DFT results

r²SCAN+rVV10 predicts that tetragonal Ba$_2$Ca$_2$BiAsO (I4mm) has a field gradient Vzz (O) of 0.67 ×10²¹ V/m², a field gradient's asymmetry (O) of 0.00, a quadrupole coupling size (O) of 0.413 MHz and a highest NQR line (O) of 0.124 MHz.

r²SCAN shifted to the HSE06 gap gives tetragonal Cu$_2$AlBS$_4$ (I$\bar{4}$) a refractive index at 589 nm (across c) of 2.64 and a refractive index at 589 nm (along c) of 2.62.

DFT-r2SCAN gives orthorhombic CaRh$_2$In$_3$ (Cmcm) a field gradient Vzz (Ca) of -4.08 ×10²¹ V/m², a field gradient's asymmetry (Ca) of 0.33, a quadrupole coupling size (Ca) of 4.02 MHz, a highest NQR line (Ca) of 0.853 MHz, a field gradient Vzz (Rh) of -5.85 ×10²¹ V/m² and a field gradient's asymmetry (Rh) of 0.28.

DFT-HSE06 predicts that triclinic C$_4$H$_4$ClCuN$_2$S (P$\bar{1}$) has a computed least direct gap of 2.16 eV and a computed band gap with spin-orbit coupling of 2.15 eV.